Computed values

At the ωB97M-V/SMD//B3LYP-D4 with no outer waters level, AsO(C$_{2}$H$_{3}$O$_{2}$)(OH)⁻ (aq) (trigonal pyramidal, singlet, ligand bound by 1 carboxyl O; ligand, in any protonation state: acetate) shows a Wiberg bond index (WBI) for As–O(carboxyl) of 0.47, an arsenic–oxo Wiberg bond order (WBO) of 1.22 and a WBO(As–OH) of 0.73.